First-principles data

tetragonal Ca$_{2}$RuIr$_{3}$Si$_{4}$ (space group P$\bar{4}$m2), Sr-on-Ca substitution, 1 in 8 by LDA → N(E) within ~0.4 eV of E$_{F}$ 0.462 states/eV per atom
AgCu7 (space group Cmmm), In substituting for Ag, 1 in 4 by PBEsol → N(E) within ~0.4 eV of E$_{F}$ 0.301 states/eV per atom
rhombohedral ScV$_{3}$O$_{6}$ (space group R3) by PET-OMat-S (machine-learned potential) → Voigt–Reuss–Hill shear modulus 66.08 GPa, Hill-averaged Young's modulus 177.6 GPa, Γ-point frequency of the computational cell's topmost phonon branch 633.1 cm^-1, ΔE$_{mix}$ vs. R$\bar{3}$c V$_{2}$O$_{3}$ and R$\bar{3}$c Sc$_{2}$O$_{3}$ 3.825 meV/atom, polycrystalline Poisson's ratio ν (Hill average) 0.344, polycrystalline longitudinal sound velocity 7.923 km s⁻¹
tetragonal Ba$_{2}$YO$_{3}$F(100) surface (space group P4/nmm), 4.3 Å film by BLYP → γ$_{surf}$ 0.58 J/m2